a substrate-free ZrO2 film 6 cation layers thick, cut parallel to the (001) plane of the tetragonal P42/nmc crystal (ε∥ = +1.5% (biaxial), both faces clean, (hkl) in the 3.6 × 3.6 × 5.2 Å setting) was studied in HSE06 on r2SCAN+rVV10 geometries (remark: not checked against measurements), where its energy of the equally strained parent crystal relative to the unstrained bulk monoclinic (P21/c) phase equals 129.9 meV per cation.
an unsupported c-HfO2(111) film (P-43m, 5 cation layers) (at -1.5% biaxial strain, bare, held to its symmetry) was studied in PBEsol on r2SCAN+rVV10 geometries (remark: not checked against measurements), where its energy of the equally strained parent crystal relative to the unstrained bulk monoclinic (P21/c) phase equals 167.3 meV per cation.
Within PBEsol on r2SCAN+rVV10 geometries, a free-standing Hf0.5Zr0.5O2 slab (parent phase: polar orthorhombic Pca21, orientation: (001), cation layers: 6) (polar axis c, Hf and Zr in alternate planes, at +1.5% biaxial strain, bare, faces named by its polarization as cut) (remark: not checked against measurements) is found to have an energy of the equally strained parent crystal relative to the unstrained bulk monoclinic (P21/c) phase of 79.5 meV per cation.